Within MACE-MPA-0 (machine-learned potential), monoclinic Sn3GeSi2N8 in Pm (+3% biaxial strain in the (001) plane, other dimensions held) is found to have an energy relative to the unstrained cell of 22.49 meV/atom and a mean in-plane stress, positive in tension of 8.074 GPa.
MnFe2Co4Ni5 in Pmm2 (+1.6% biaxial strain in the (001) plane) was studied in MEAM (force field), where its energy relative to the unstrained cell equals 4.231 meV/atom and its mean in-plane stress, positive in tension equals 3.660 GPa.
monoclinic CdZnV2O7 in C2 (+2.25% biaxial strain in the (001) plane, other dimensions held) was studied in LDA, where its energy relative to the unstrained cell equals 7.968 meV/atom and its mean in-plane stress, positive in tension equals 4.877 GPa.
Within PBEsol, rhombohedral InAlO3 in R32 (-4.5% biaxial strain in the (0001) plane, other dimensions held) is found to have an energy relative to the unstrained cell of 79.82 meV/atom and a mean in-plane stress, positive in tension of -29.20 GPa.
stishovite (SiO2) in P42/mnm (+1.5% uniaxial strain along [110]) was studied in CHGNet 0.3.0 (machine-learned potential), where its energy relative to the unstrained cell equals 2.200 meV/atom and its uniaxial stress, positive in tension equals 6.437 GPa.
Within PBE, tetragonal K3BiNb2O9 in P4mm (+2.4% biaxial strain in the (001) plane) (remark: doubtful) is found to have an energy relative to the unstrained cell of 15.14 meV/atom.
Within MACE-MPA-0 (machine-learned potential), orthorhombic Ag3Cu3Sn2 in Pmm2 (-1.5% biaxial strain in the (001) plane) is found to have an energy relative to the unstrained cell of 2.013 meV/atom and a mean in-plane stress, positive in tension of -1.235 GPa.
Within PBEsol+U, Mg3CdZn2O6 in Cm (+1.2% biaxial strain in the (001) plane) (remark: doubtful: it includes the strain energy of another functional's geometry) is found to have an energy relative to the unstrained cell of 3.729 meV/atom.
Si2CN4 in Aea2 (+1.2% biaxial strain in the (001) plane) was studied in MACE-MPA-0+D3(BJ) (machine-learned potential), where its energy relative to the unstrained cell equals 4.976 meV/atom and its mean in-plane stress, positive in tension equals 4.901 GPa.
Within PET-OMat-S+D3(BJ) (machine-learned potential), WMo3S8 in Pmm2 (-2.4% biaxial strain in the (010) plane) is found to have an energy relative to the unstrained cell of 16.75 meV/atom and a mean in-plane stress, positive in tension of -6.528 GPa.
Within RPBE, MgZnO2 in R3m (-2.4% biaxial strain in the (0001) plane) is found to have an energy relative to the unstrained cell of 11.22 meV/atom and a mean in-plane stress, positive in tension of -5.913 GPa.
trigonal ordered Sn0.125Ge0.25Si0.625 in P3m1 (+1.6% biaxial strain in the (0001) plane, other dimensions held) was studied in GFN1-xTB (tight binding), where its energy relative to the unstrained cell equals 6.030 meV/atom and its mean in-plane stress, positive in tension equals 2.504 GPa.